When the recoil ejection of HfF from the surface of rearranged form of bare monoclinic HfO2(001), then modified (O replaced by 2 F: 11.4 per nm²) (kick along the outward normal to the group HfF as a whole with ligands that it shared with its neighbours, which has 3 Hf-O, 3 Hf-F and 1 F-Hf bonds to the surface and whose Hf lies 1.41 Å below the highest atom, 1.06 nm² cell at 0 K, one trajectory after a recoil of 22.13 eV, the departing fragment being the kicked atoms with any ligands that hung on them, less any that have broken away) is calculated with r²SCAN molecular dynamics (remark: may be off, as the trajectory didn't conserve energy well), the sphere-projected magnetic moment of the leaving fragment at 117.57 fs is 0.00 μ_B, the sphere-projected magnetic moment of the leaving fragment at 142.71 fs is 0.00 μ_B, the sphere-projected magnetic moment of the leaving fragment at 169.12 fs is 0.00 μ_B, the sphere-projected magnetic moment of the leaving fragment at 202.34 fs is 0.00 μ_B, the sphere-projected magnetic moment of the leaving fragment at 242 fs is 0.00 μ_B and the sphere-projected magnetic moment of the leaving fragment at 278.97 fs is 0.00 μ_B.
When the recoil ejection of Br from the surface of initially bare Al(110), then modified (added Br: 17.8 per nm²) (kick along the outward normal to the Br atom, which has 1 Br-Al bond to the surface and is outermost, 0.90 nm² cell at 0 K, one trajectory after a recoil of 5.424 eV, the departing fragment being the kicked atoms with any ligands that hung on them, less any that have broken away) is calculated with r²SCAN molecular dynamics, the sphere-projected magnetic moment of the leaving fragment at 168.86 fs is 0.10 μ_B, the sphere-projected magnetic moment of the leaving fragment at 200.03 fs is 0.12 μ_B, the sphere-projected magnetic moment of the leaving fragment at 261.52 fs is 0.00 μ_B and the sphere-projected magnetic moment of the leaving fragment at 292.68 fs is 0.00 μ_B.